DFT results

With TASK, we obtain for BeCu2GeTe4 (I-4) an effective mass of electrons of 0.22 mₑ.
Calculations on BaZrTi<sub>2</sub>O<sub>7</sub> (C2) with HSE (remark: doubtful: two programs disagree under PBEsol) yield an effective mass of electrons of 1.84 mₑ.
Calculations on Ca<sub>2</sub>Hf<sub>2</sub>ZrO<sub>8</sub> (C2/m) with GGA-PBEsol yield an effective mass of electrons of 0.97 mₑ.
Calculations on Ag3YGa2Se6 (I-4) with r²SCAN yield an effective mass of electrons of 0.19 mₑ.
Calculations on Y3TaO7 (Cmcm) with GGA-PBEsol (remark: doubtful) yield an effective mass of electrons of 0.96 mₑ.
Calculations on O1-NiO2 (P-3m1) (+1.6% uniaxial strain along [1-100]) with optB88-vdW (remark: doubtful: it relaxed to a cell whose proportions differ from the given one's by over 8%) yield an effective mass of electrons of 0.77 mₑ.
Calculations on Rb<sub>2</sub>AuCuTe<sub>2</sub> (C2/m) with r²SCAN yield an effective mass of electrons of 0.34 mₑ.
With GGA-PBEsol, we obtain for CaB<sub>2</sub>O<sub>3</sub>F<sub>2</sub> (P31m) (same cell size and shape as SrB<sub>2</sub>O<sub>3</sub>F<sub>2</sub>) an effective mass of electrons of 0.60 mₑ.
With AM05, we obtain for titanite-type CaGe2O5 (C2/c) (at 16 GPa) an effective mass of electrons of 0.37 mₑ.
With HSE, we obtain for CsRbAu<sub>2</sub>SSe (Amm2) an effective mass of electrons of 0.33 mₑ.
With r²SCAN, we obtain for wolframite InTaO<sub>4</sub> (P2/c) an effective mass of electrons of 1.05 mₑ.
Calculations on C4O6 (P21/c) with GGA-PBEsol yield an effective mass of electrons of 0.79 mₑ.
Calculations on K<sub>3</sub>AsP<sub>2</sub> (C2/c) ([100] axis strained by +1.6%, remaining dimensions unchanged) with GGA-PBEsol (remark: doubtful) yield an effective mass of electrons of 1.64 mₑ.
With GGA-PBEsol, we obtain for cubic perovskite CsCaH<sub>3</sub> an effective mass of electrons of 0.44 mₑ.
With GGA-PBEsol, we obtain for InGeP (P3m1) (on the lattice of AlGeP) an effective mass of electrons of 0.08 mₑ.
With GGA-PBEsol, we obtain for Cd2Be3Te5 (I-4m2) an effective mass of electrons of 0.22 mₑ.